Computed values

CrLa2O4 (#139) by DFT (PBEsol) (remark: doubtful: it includes the strain energy of another functional's geometry) -> formation energy -2.85 eV atom⁻¹
SnZnGe2N4 (Cm) by PET-MAD-S 1.6 (machine-learned potential) -> formation energy 0.05 eV atom⁻¹
HfZr2NbN4 (R3m) by MACE-MPA-0 (machine-learned potential) -> formation energy -1.58 eV atom⁻¹
AuFeNdSi3 (#187) by DFT (PBE) -> formation energy -0.28 eV atom⁻¹